Q: What does r2SCAN meta-GGA give for a Sm/Ga2AsSb(001) stack?
A: The γ_int is -3.10 J/m2.

Task: estimate the r2SCAN meta-GGA result for a V3Si/Si(110) stack, with Sr segregated at the interface.
Answer: γ_int 0.65 J/m2

Task: estimate the r²SCAN with hybrid band edges result for an amorphous Mg2Ta2O7/4H-SiC gate stack (remark: a learned potential made the glass).
Answer: hole tunneling barrier 2.543 eV

Q: What does r²SCAN+rVV10 give for MgAl2O4(100) (Fd-3m) with a TiSi2(010) (Cmcm) overlayer?
A: The closest atomic contact across the interface is 1.90 angstrom.

Task: estimate the r2SCAN meta-GGA result for amorphous Al2O3 with a RhW overlayer (remark: a learned potential made the glass; this method failed a lab check: effective work function on HfO₂).
Answer: effective work function (EWF) 4.459 eV

Task: estimate the r²SCAN+rVV10 with HSE06 band edges result for Pbam PbZrO3(001) on R-3m LaCuO2(01-12).
Answer: hole barrier from PbZrO3 into LaCuO2 0.16 eV and electron barrier from LaCuO2 into PbZrO3 -0.12 eV

Q: What does r²SCAN with HSE06 band edges give for amorphous ZrO2 with a crystalline NiOs overlayer, with 2 O/nm² at the interface (remark: a learned potential made the glass; doubtful)?
A: The hole injection barrier is 3.123 eV.

Task: estimate the r²SCAN with hybrid band edges result for an amorphous Sc0.8Al0.2O1.5/Ge gate stack (remark: a learned potential made the glass; this method failed its lab check).
Answer: electron tunneling barrier 2.774 eV and hole tunneling barrier 2.645 eV